Calculated properties

monoclinic BaAg2SnSe2S2 in C2, no. 5, holes in the valence band
functional: r2SCAN with spin–orbit coupling
remark: The undoped crystal's own electrons and holes change the coefficient by 10 μV/K or more up to 10¹⁸ per cm³ at 900 K, and the second set's often at heavier doping and lower temperature too. Those values hang on the gap, and on giving electrons and holes the same relaxation time. r2SCAN usually makes a gap too narrow. HSE06 gives these bands a gap of 1.14 eV
Seebeck coefficient at 600 K and a carrier concentration of 1e+18 cm⁻³: 480 μV/K
Seebeck coefficient at 600 K and a carrier concentration of 1e+19 cm⁻³: 290 μV/K
Seebeck coefficient at 600 K and a carrier concentration of 1e+20 cm⁻³: 119 μV/K

monoclinic HfZrSeS5 in Pm, no. 6, temperature: 300 K
functional: r2SCAN+rVV10
a-axis lattice thermal conductivity of a single 100 nm grain: 5.3 W/(m K)
phonon thermal conductivity in the b direction inside one 100 nm grain: 9.5 W/(m K)
c-axis κ_ph within one 100 nm crystallite: 0.65 W/(m K)

tetragonal ordered SrTe0.8Se0.2 in I4/mmm, no. 139, holes in the valence band
functional: r2SCAN with spin–orbit coupling
Seebeck coefficient at 300 K and a carrier concentration of 1e+18 cm⁻³: 436 μV/K
Seebeck coefficient at 300 K and a carrier concentration of 1e+19 cm⁻³: 248 μV/K
Seebeck coefficient at 300 K and a carrier concentration of 1e+20 cm⁻³: 99 μV/K
Seebeck coefficient at 300 K and a carrier concentration of 1e+21 cm⁻³: 28 μV/K

breathing pyrochlore CuInCr4S8
functional: r2SCAN and PBEsol+U
remark: signs depend on the cell's orientation
piezoelectric coefficient d14: 2.7 pC/N

triclinic TlC6OF5 in P-1, no. 2
functional: r2SCAN and r2SCAN+rVV10
electronic contribution to the dielectric constant: 2.91
ionic dielectric constant ε_ion: 2.16
real part of the refractive index: 1.71
birefringence δ: 0.297
normal-incidence reflectance below the band gap: 0.068
optical polarizability: 15.4 Å³ per formula unit

hexagonal YAgSi in P-62m, no. 189, free carriers (electrons)
functional: HSE06 with spin–orbit coupling
Seebeck coefficient at 600 K and a carrier concentration of 1e+18 cm⁻³: -21 μV/K
Seebeck coefficient at 600 K and a carrier concentration of 1e+19 cm⁻³: -22 μV/K
Seebeck coefficient at 600 K and a carrier concentration of 1e+20 cm⁻³: -29 μV/K
Seebeck coefficient at 600 K and a carrier concentration of 1e+21 cm⁻³: -32 μV/K

tetragonal C14H24FeKN8 in I4/m, no. 87
functional: r2SCAN+rVV10 and HSE06
electronic contribution to the dielectric constant: 2.49
ionic dielectric constant ε_ion: 1.62
real part of the refractive index: 1.58
birefringence δ: 0.004
normal-incidence reflectance below the band gap: 0.050
optical polarizability: 35.5 Å³ per formula unit

monoclinic Ba2LaSbO6 in C2/m, no. 12, holes in the valence band
functional: HSE06 with spin–orbit coupling
remark: The holes are so heavy that they may hop rather than move in bands, which the calculation assumes
Seebeck coefficient at 600 K and a carrier concentration of 1e+18 cm⁻³: 845 μV/K
Seebeck coefficient at 600 K and a carrier concentration of 1e+19 cm⁻³: 647 μV/K
Seebeck coefficient at 600 K and a carrier concentration of 1e+20 cm⁻³: 448 μV/K
Seebeck coefficient at 600 K and a carrier concentration of 1e+21 cm⁻³: 249 μV/K

triclinic Ti2(SO4)3 in P-1, no. 2
functional: r2SCAN+U
rms atomic displacement of titanium per Cartesian direction at 298 K: 0.081 Å
rms atomic displacement of sulfur per Cartesian direction at 298 K: 0.084 Å
rms atomic displacement of oxygen per Cartesian direction at 298 K: 0.125 Å

orthorhombic Hf2ZrN4 in Cmcm, no. 63, free carriers (electrons)
functional: HSE06 with spin–orbit coupling
maximum power factor per unit relaxation time (PF/τ) at 300 K: 5.3 ×10¹⁰ W/(m K² s)
maximum power factor per unit relaxation time (PF/τ) at 600 K: 13 ×10¹⁰ W/(m K² s)
maximum power factor per unit relaxation time (PF/τ) at 900 K: 21 ×10¹⁰ W/(m K² s)

MgInVO4 in P4122
functional: r2SCAN+U
mean on-site force constant Φ_ii of Mg: 175 N/m
mean on-site force constant Φ_ii of In: 289 N/m
mean on-site force constant Φ_ii of V: 320 N/m
mean on-site force constant Φ_ii of O: 210 N/m

tetragonal Sr2Pb3 in P4/mbm, no. 127
functional: PBEsol with spin–orbit coupling
EPC constant λ: 0.64
relative contribution of the three lowest phonon branches to λ: 33 %
superconducting transition temperature: 1.1 K
T_c (anisotropic): 1.1 K
Tc (McMillan): 1.3 K
Tc (Allen-Dynes): 1.3 K

cubic ordered Hg0.25Cd0.75Te in P-43m, no. 215
functional: r2SCAN and r2SCAN+rVV10
remark: signs depend on the cell's orientation
ionic contribution to the electro-optic coefficient r41: -2.15 pm/V

hexagonal Pm2O3, free carriers (electrons)
functional: HSE
Seebeck coefficient at 600 K and a carrier concentration of 1e+18 cm⁻³: -617 μV/K
Seebeck coefficient at 600 K and a carrier concentration of 1e+19 cm⁻³: -420 μV/K
Seebeck coefficient at 600 K and a carrier concentration of 1e+20 cm⁻³: -231 μV/K
Seebeck coefficient at 600 K and a carrier concentration of 1e+21 cm⁻³: -108 μV/K

orthorhombic MgPtSi in Pnma, no. 62
functional: r²SCAN
0 K compliance matrix element S11: 6.04 1/TPa
0 K compliance matrix element S22: 7.00 1/TPa
0 K compliance matrix element S33: 6.86 1/TPa
0 K compliance matrix element S12: -0.27 1/TPa
0 K compliance matrix element S13: -1.93 1/TPa
0 K compliance matrix element S23: -3.75 1/TPa

orthorhombic ordered Cd0.5Zn0.5S in Pmc21, no. 26
functional: r²SCAN
rms vibrational amplitude of Cd in the a direction at 298 K: 0.120 Å
root mean square displacement (RMSD) of Cd along the crystallographic b axis at 298 K: 0.118 Å
rms displacement of Cd along c at 298 K: 0.123 Å
rms vibrational amplitude of Zn in the a direction at 298 K: 0.114 Å
root mean square displacement (RMSD) of Zn along the crystallographic b axis at 298 K: 0.111 Å
rms displacement of Zn along c at 298 K: 0.111 Å